First-principles data

* bare Pt(111) surface, ordered monolayer of the sulfonic acid C18H38O3S (R-SO3H → RSO3* + ½ H2, R = octadecyl), 3.75 molecules/nm², 1 per cell: rev-vdW-DF2 (remark: this kind of calculation missed its lab check; such tilts were far too large) tail tilt angle θ from the surface normal 47 deg